isolated Ge adatom on single-layer MoTe2 by r2SCAN+rVV10 (remark: functionals disagree on its spin) → nearest-neighbor Te distance at the lowest-energy site 2.62 angstrom, adatom z coordinate at its ground-state site, with the clean surface's topmost atom at z = 0 2.53 angstrom, QTAIM (Bader) charge at the minimum-energy site 0.06 e, magnitude of the Hirshfeld atomic spin population N↑ − N↓ of the adatom at the minimum-energy site 1.36 μB